Within DFT-HSE06, the P_Si–H complex near the interface between SiO2 and the polar faces of 4H-SiC (depth 5.8 Å in the 4H-SiC, SiO2 on Si-face (0001), interface 1) (remark: one site in one model; the passivant doesn't stay bonded at the defect; not checked against measurements) is found to have an energy released on capture of an isolated hydrogen atom from vacuum (EF − EV = 0 in 4H-SiC) of 1.27 eV, a binding energy relative to an isolated H atom with the Fermi level at midgap of 4H-SiC (positive = bound) of 0.09 eV and a H binding energy Eb (free-atom reference, positive if bound, EF at the 4H-SiC CBM) of 1.66 eV.
a Ga vacancy with added H near the interface of Al2O3 on GaN(0001) (3.4 Å into the GaN from interface 1, the Ga face, (0001), of GaN against Al2O3) was studied in DFT-HSE06 (remark: one site in one model; the defect moves or rebonds away from this site; includes a wider rearrangement of the stack; not checked against measurements), where its detachment energy of hydrogen as a free atom, with the charge state staying at +4 equals 4.52 eV, its detachment energy of hydrogen as a free atom, with the charge state staying at +3 equals 4.21 eV, its detachment energy of hydrogen as a free atom, with the charge state staying at +2 equals 3.90 eV, its detachment energy of hydrogen as a free atom, with the charge state staying at +1 equals 4.60 eV, its energy released on binding a free H atom when EF lies at the top of the GaN valence band equals 4.52 eV and its energy cost of removing the bound H as a free atom with EF at mid-gap of GaN equals 3.97 eV.